compound  space group  theory  result  experiment
O9Pb2V3  Cc, monoclinic  r2SCAN+U  density 6.17 g cm⁻³; ΔE vs. competing phases 5 meV atom⁻¹  -
BeCa2N2  C2/m, monoclinic  r2SCAN meta-GGA  density 2.69 g cm⁻³; ΔE vs. competing phases 39 meV atom⁻¹; cohesive energy Ec 4.61 eV/atom  -
Sb6O13  Imm2  r2SCAN+rVV10  density 5.74 g cm⁻³; ΔE vs. competing phases 76 meV atom⁻¹; cohesive energy Ec 4.30 eV/atom  -
GaMn2Pt5  Cmmm, orthorhombic  r2SCAN meta-GGA  density 16.11 g cm⁻³; ΔE vs. competing phases -30 meV atom⁻¹; cohesive energy Ec 5.37 eV/atom; density of states at the Fermi level 0.28 per eV per atom  -
AsInNi5  P4/mmm, tetragonal  r2SCAN meta-GGA  density 8.96 g cm⁻³; ΔE vs. competing phases 2 meV atom⁻¹; cohesive energy Ec 4.25 eV/atom; density of states at the Fermi level 0.18 per eV per atom  -
In2Ti5N3  R-3m  r2SCAN meta-GGA  density 6.37 g cm⁻³; ΔE vs. competing phases 12 meV atom⁻¹; cohesive energy Ec 5.61 eV/atom; density of states at the Fermi level 0.59 per eV per atom  -
melilite-type Ba2CoGe2O7  -  r2SCAN+U  density 5.00 g cm⁻³; ΔE vs. competing phases -21 meV atom⁻¹  -
AsTe5  P-3m1, trigonal  r2SCAN+rVV10  density 6.65 g cm⁻³; ΔE vs. competing phases 79 meV atom⁻¹; cohesive energy Ec 2.50 eV/atom; density of states at the Fermi level 0.54 per eV per atom  -
SeTe  P1, triclinic  r2SCAN+rVV10  density 5.69 g cm⁻³; ΔE vs. competing phases 2 meV atom⁻¹; cohesive energy Ec 2.62 eV/atom  -
Al8Cr4Er  I4/mmm, tetragonal  r2SCAN meta-GGA  density 4.69 g cm⁻³; ΔE vs. competing phases 0 meV atom⁻¹; density of states at the Fermi level 0.29 per eV per atom  -
Ga2HfPd  Cmcm, orthorhombic  r2SCAN meta-GGA  density 10.72 g cm⁻³; ΔE vs. competing phases 16 meV atom⁻¹; cohesive energy Ec 4.68 eV/atom; density of states at the Fermi level 0.42 per eV per atom  -
Tl2Ni(H2P2O7)2·2H2O  P-1, triclinic  r2SCAN+U+rVV10  density 4.06 g cm⁻³; ΔE vs. competing phases -5 meV atom⁻¹  -
BiMg2N  R-3m, rhombohedral  r2SCAN+rVV10  density 6.48 g cm⁻³; ΔE vs. competing phases 23 meV atom⁻¹; cohesive energy Ec 3.40 eV/atom; density of states at the Fermi level 0.10 per eV per atom  -
GaTi2  P63/mmc, hexagonal  r2SCAN meta-GGA  density 5.68 g cm⁻³; ΔE vs. competing phases -6 meV atom⁻¹; cohesive energy Ec 4.53 eV/atom; density of states at the Fermi level 0.70 per eV per atom  -
Li3VF6  Pna21  r2SCAN+U  density 3.07 g cm⁻³; ΔE vs. competing phases -1 meV atom⁻¹  -
tetragonal Ruddlesden–Popper Ca3Mn2O7  -  r2SCAN meta-GGA  density 4.31 g cm⁻³; ΔE vs. competing phases 18 meV atom⁻¹; cohesive energy Ec 5.44 eV/atom  -
NiSb3Ti5  P63/mcm, hexagonal  r2SCAN meta-GGA  density 7.06 g cm⁻³; ΔE vs. competing phases 4 meV atom⁻¹; cohesive energy Ec 4.54 eV/atom; density of states at the Fermi level 0.65 per eV per atom  -
NaSnF5  C2/c  r2SCAN meta-GGA  density 3.59 g cm⁻³; ΔE vs. competing phases 0 meV atom⁻¹; cohesive energy Ec 4.07 eV/atom  -
BaI2  Fm-3m, cubic  r2SCAN meta-GGA  density 4.51 g cm⁻³; cohesive energy Ec 3.60 eV/atom  BaI2 (C23, Pnma): density = 5.15 g/cm³; BaI2 (Pnma): cohesive energy = 236.3 kcal/mol
Ca5H2O6  P-3m1, trigonal  r2SCAN+rVV10  density 3.04 g cm⁻³; ΔE vs. competing phases 18 meV atom⁻¹; cohesive energy Ec 5.32 eV/atom  -
O3Sb2  Fd-3m, cubic  r2SCAN meta-GGA  density 5.37 g cm⁻³; ΔE vs. competing phases -57 meV atom⁻¹; cohesive energy Ec 4.13 eV/atom  density = 5.58 g/cm³ (senarmontite); O3Sb2 (phase not stated): cohesive energy = 4.14 eV per atom (heats of formation)
Fe3SiTi2  P63/mmc, hexagonal  r2SCAN meta-GGA  density 6.25 g cm⁻³; ΔE vs. competing phases -46 meV atom⁻¹; cohesive energy Ec 5.16 eV/atom; density of states at the Fermi level 0.36 per eV per atom  -
eitelite C2MgNa2O6  -  r2SCAN meta-GGA  density 2.77 g cm⁻³; ΔE vs. competing phases -9 meV atom⁻¹; cohesive energy Ec 5.32 eV/atom  density = 2.74 g/cm³ (eitelite)
Ti2PdC  P63/mmc  r2SCAN meta-GGA  density 6.80 g cm⁻³; ΔE vs. competing phases 46 meV atom⁻¹; cohesive energy Ec 6.03 eV/atom; density of states at the Fermi level 0.84 per eV per atom  -